First-principles data

Compound & Functional & Result \\
\hline
Zn$_2$V$_2$O$_7$(110) [C2/m]/Li$_2$CN$_2$(213) [I4/mmm] stack, fit 3 & r2SCAN+rVV10 with HSE06 band edges & valence offset (film less substrate) -2.13 eV; conduction offset (film less substrate) -3.60 eV \\
Rh(111)/ThO$_2$(110) interface & r2SCAN+rVV10 & spacing 2.39 Å \\